Simulation summary

CrLi4O5 [No. 15] / r2SCAN+rVV10 / mass per unit volume 2.86 g/cc / formation energy with respect to competing phases 10 meV/atom / cohesion energy 4.55 eV per atom
In7Ir2Zr [No. 139] / r2SCAN / mass per unit volume 9.77 g/cc / formation energy with respect to competing phases 29 meV/atom / cohesion energy 3.99 eV per atom / DOS at the Fermi level 0.30 per eV per atom
Pd15ReLa16Sb32 [No. 121] / r2SCAN+rVV10 / mass per unit volume 8.01 g/cc / formation energy with respect to competing phases 26 meV/atom / cohesion energy 4.58 eV per atom / DOS at the Fermi level 0.57 per eV per atom
Li2ZnGeO4 [Pc] / r2SCAN / mass per unit volume 4.16 g/cc / formation energy with respect to competing phases -35 meV/atom / cohesion energy 4.53 eV per atom
HgAg2SiSe2S2 [No. 5] / r2SCAN+rVV10 / mass per unit volume 5.93 g/cc / formation energy with respect to competing phases 43 meV/atom / cohesion energy 3.28 eV per atom
Ta8TlCs15I48 [No. 8] / r2SCAN+rVV10 / mass per unit volume 5.37 g/cc / formation energy with respect to competing phases 3 meV/atom / cohesion energy 3.19 eV per atom
RuC4O4 [Ibam] / r2SCAN+rVV10 / mass per unit volume 2.61 g/cc / formation energy with respect to competing phases 230 meV/atom / cohesion energy 6.13 eV per atom
bcc elemental tantalum, no spin / r2SCAN / mass per unit volume 16.65 g/cc / cohesion energy 7.96 eV per atom / DOS at the Fermi level 1.226 per eV per atom [experimental value: Ta (Im-3m): cohesive energy 8.1 eV per atom (0 K); Ta (cubic, Im-3m): density 16.6 g/cm³]